hydroxylated monoclinic HfO2(-111), with 2.3 terminal OH and 2.3 bridging OH per nm², surface Hf atom (bonded to 6 O, and to Cl of the adsorbate; 1.5 Å below the adsorbate-free surface's top heavy atom; one of 2 alike) beside reacted SiMeCl3 (split into CH3Cl2Si (on Hf and O) and Cl (on Hf)), coverage 0.76 per nm²; PBEsol ΔSCF on r²SCAN+rVV10 geometries (remark: its lab check passed, but had no case like this; other products may be lower; less sure for a transition metal in a compound); core-level Hf 4f7/2 binding-energy shift (relative to the substrate's own line): 0.08 eV